(101) L10 CuAu surface by RPBE → E_ads(H) from RPBE 0.19 eV, RPBE Ead(CO) -0.37 eV, E_ads(H) − E_ads(CO) (RPBE) 0.56 eV